Calculated properties

electron-induced cleavage of a free Si(CF3)F molecule into neutral SiF, the CF3⁺ fragment ion and 2 outgoing electrons by PBE0-D3(BJ)//ωB97X-D3(BJ) (remark: not checked against measurements) → thermodynamic energy threshold E_thr at 0 K 11.90 eV